Calculations on gaseous IrCp(CO)(PH3) (name: carbonyl(cyclopentadienyl)(phosphine)iridium) with binary-encounter-Bethe (BEB) theory on Hartree-Fock orbitals with an ωB97M-V threshold (remark: not checked against measurements; Hartree-Fock's electronic state may differ from DFT's) yield a maximum total electron-impact ionization cross section of 23.7 Å² and a peak position of the electron-impact ionization cross section of 74 eV. Calculations on gaseous ClNO (name: nitrosyl chloride) with binary-encounter-Bethe (BEB) theory on Hartree-Fock orbitals with an ωB97M-V threshold (remark: not checked against measurements) yield a maximum total electron-impact ionization cross section of 5.88 Å² and a peak position of the electron-impact ionization cross section of 82 eV. Calculations on gaseous IrCp(C2Me2) (name: (2-butyne)(cyclopentadienyl)iridium) with binary-encounter-Bethe (BEB) theory on Hartree-Fock orbitals with an ωB97M-V threshold (remark: not checked against measurements; Hartree-Fock's electronic state may differ from DFT's) yield a maximum total electron-impact ionization cross section of 26.8 Å² and a peak position of the electron-impact ionization cross section of 73 eV. With binary-encounter-Bethe (BEB) theory on Hartree-Fock orbitals with an ωB97M-V threshold, we obtain for gaseous AsH2(NH2) (name: aminoarsine) (remark: not checked against measurements) a maximum total electron-impact ionization cross section of 7.20 Å² and a peak position of the electron-impact ionization cross section of 66 eV. Calculations on gaseous V(OH)3 (name: trihydroxovanadium) with binary-encounter-Bethe (BEB) theory on Hartree-Fock orbitals with an ωB97M-V threshold (remark: not checked against measurements; Hartree-Fock's electronic state may differ from DFT's) yield a maximum total electron-impact ionization cross section of 8.59 Å² and a peak position of the electron-impact ionization cross section of 98 eV. With binary-encounter-Bethe (BEB) theory on Hartree-Fock orbitals with an ωB97M-V threshold, we obtain for gaseous MnOBr2 (name: dibromooxomanganese) (remark: not checked against measurements; its ionization threshold is unsure; Hartree-Fock's electronic state may differ from DFT's) a maximum total electron-impact ionization cross section of 11.3 Å² and a peak position of the electron-impact ionization cross section of 71 eV. With binary-encounter-Bethe (BEB) theory on Hartree-Fock orbitals with an ωB97M-V threshold, we obtain for gaseous MnO2 (name: manganese dioxide) (remark: not checked against measurements; its ionization threshold is unsure; Hartree-Fock's electronic state may differ from DFT's) a maximum total electron-impact ionization cross section of 5.35 Å² and a peak position of the electron-impact ionization cross section of 108 eV. With binary-encounter-Bethe (BEB) theory on Hartree-Fock orbitals with an ωB97M-V threshold, we obtain for gaseous AsI3 (name: arsenic triiodide) (remark: not checked against measurements) a maximum total electron-impact ionization cross section of 19.2 Å² and a peak position of the electron-impact ionization cross section of 54 eV.